Ti4InPbN2 (P-6m2), on the lattice of Ti4InGeN2 / r2SCAN meta-GGA / average distance from each atom to its closest neighbor 2.270 Å / average Pb-site bond length (12 nearest neighbors) 2.967 Å